{"formula": "Hg3Zn3S4Se2", "sg": "Pmm2", "case": "Sb substitutional on S (site 1 of 4), 1 in 8", "xc": "HSE06", "computed largest gap near EF [eV]": 0.469, "computed electronic gap between occupied and empty levels [eV]": 0.000, "maximum local spin moment [Bohr magnetons]": 0.259}